With PW91, we obtain for CdZn3SeTe3 [P4/mmm] a formation energy of -0.21 eV/atom.

With PET-OMat-S (machine-learned potential), we obtain for Cd₃BiPAs₂ [P6̄m2] a formation energy of 0.09 eV/atom.

Calculations on KYHf₂Se₆ [Amm2] with DFT (r2SCAN) (remark: doubtful: it includes the strain energy of another functional's geometry) yield a formation energy of -1.48 eV/atom.

Calculations on ordered In₀.₅Ga₀.₅Te [I4cm] with rev-vdW-DF2 yield a formation energy of -0.29 eV/atom.

With DFT (r2SCAN), we obtain for ScP₂ [P6/mmm] (remark: doubtful: it includes the strain energy of another functional's geometry) a formation energy of -0.54 eV/atom.

Calculations on a two-dimensional (2D) nanosheet of SbI₂ with MACE-MPA-0 (machine-learned potential) yield a formation energy of -0.02 eV/atom.

Calculations on WNbSe₂Te₂ [P3m1] with DFT (LDA) (remark: doubtful: it includes the strain energy of another functional's geometry) yield a formation energy of -0.49 eV/atom.

With DFT (r2SCAN), we obtain for TiWGe2 [Pmm2] a formation energy of -0.09 eV/atom.